Formula, Space group, System, Method, Result
orthorhombic Zr2SnGeO8, Cmmm, -, r2SCAN, CBM effective mass 0.40 m0
tetragonal TiTaSb, I4/mmm, +5.4% shear strain between [001] and [110], r2SCAN, mean nearest-neighbour distance 2.819 Å; shortest Ta–neighbor distance in the first coordination shell 2.853 Å; longest Ta–X distance (X = first-shell neighbor) 3.042 Å
trigonal W2Se3Te, P3m1, -, GW (G₀W₀@PBEsol), computed E_g (direct) 1.509 eV
trigonal Mg3Zn5S8, P3m1, -, r2SCAN, "min. optical phonon freq. at Γ (imag. as negative) 28.50 cm⁻¹; isotropic average of the lattice thermal conductivity tensor at room temperature 14.24 W/(m·K); κ_L perpendicular to c at room temperature 16.65 W/(m·K); κ_L,c(300 K) 9.425 W/(m·K); mean κ_lat of the monoisotopic crystal at room temperature 14.84 W/(m·K)"